Computed values

crystal & symmetry & system & functional & remark & result \\
\hline
YGe$_{2}$NbO$_{6}$ & Amm2 & (010) face, film 6.2 angstroms in thickness & DFT-r2SCAN & - & surface energy per unit area 0.64 J m⁻² \\
K$_{4}$PbF$_{6}$ & R$\bar{3}$c & neutral Cu interstitial, 44-site supercell, all Δμ = 0 relative to the elemental phases & DFT-r2SCAN & doubtful: the cell, or its vacuum, may be too small for this result & E$_{form}$ 2.21 eV \\